With DFT (PBEsol), we obtain for the La3In2Ga2 (010) surface in #12 (4.1 Å thick layer) a surface energy per unit area of 1.03 J m-2.
Calculations on the (10-10) surface of CoNi2Ga6 in P-3m1 (13.8 Å film) with DFT (PBEsol) yield a surface energy per unit area of 1.57 J m-2.
With PET-MAD-S 1.6 (machine-learned potential), we obtain for the AuCuIn (001) surface in #139 (13.6 Å thick layer) a surface energy per unit area of 0.72 J m-2.
With DFT (PBEsol), we obtain for the (100) surface of WPtNi in I4mm (6.8 Å film) a surface energy per unit area of 3.05 J m-2.